First-principles data

| compound | space group | system | functional | strain energy [meV atom⁻¹] | mean biaxial stress (tension positive) [GPa] |
|---|---|---|---|---|---|
| ZnRb2GeSe4 | I-42m, No. 121 | -1% (100) biaxial strain | BEEF-vdW | 1.087 | -0.547 |